Simulation summary

RaPtBr6 [R-3m, #166] by GGA-PBEsol (remark: without LO-TO splitting) => highest-frequency Γ mode without LO–TO splitting 219 cm-1
ordered PbSe0.5Te0.5 [Pmm2, #25] by DFT-LDA (remark: without LO-TO splitting) => highest-frequency Γ mode without LO–TO splitting 95 cm-1